{"compound": "Ca₄MnFeN₄ (calcium manganese iron nitride)", "space_group": "Cm, no. 8", "method": "r²SCAN+SOC", "remark": "not the ground state", "net magnetic moment μ [μ_B/atom]": 0.50}